Calculated properties

KSeO4F in P-1, no. 2 / SevenNet-l3i5 (machine-learned potential) / volume 16.8 Å³ per atom
Ca2Pd6Sb3 in P-62m, no. 189 / r2SCAN / volume 21.0 Å³ per atom
Sc2SbAsO6 in Pm / PBEsol / volume 14.4 Å³ per atom
antifluorite dimagnesium carbide / r²SCAN+D3(BJ) / volume 13.1 Å³ per atom
PbZrF6 in Cmme / r²SCAN+rVV10 / volume 13.8 Å³ per atom
KLiZnO2 in C2/m, no. 12 / r2SCAN / volume 12.7 Å³ per atom
Sr3PbBa2B2N6 in I4mm, no. 107 / PET-MAD-S 1.6 (machine-learned potential) / volume 18.8 Å³ per atom
MgZn2F6 in P-31m, no. 162 / r²SCAN+D4 / volume 11.0 Å³ per atom
Na2MgCl2Br2 in Cmmm, no. 65 / PET-OMat-S (machine-learned potential) / volume 26.9 Å³ per atom
ThNF (thorium nitride fluoride) in R-3m, no. 166 / HSE06 / volume 15.6 Å³ per atom
FeCo4Ni in P3m1, no. 156 / PET-OMat-S (machine-learned potential) / volume 10.8 Å³ per atom
CaCo2Si2 in I4/mmm, no. 139 / PBEsol / volume 14.5 Å³ per atom